Calculated properties

1. bare Si(100), with buckled dimers (p(2×2)), surface Si atom (bonded to 3 Si, and to O of the adsorbate; 0.4 Å below the adsorbate-free surface's top heavy atom) beside intact adsorbed Si(OEt)4, coverage 0.85 per nm²: HSE06 ΔSCF on r2SCAN+rVV10 geometries (remark: its lab check passed, but had no case like this; at best metastable, as a reacted form is lower) BE(Si 2p3/2) relative to E_vac of the surface prior to adsorption (single-line experimental calibration) 105.37 eV, Si 2p3/2 BE shift from the substrate signal 1.08 eV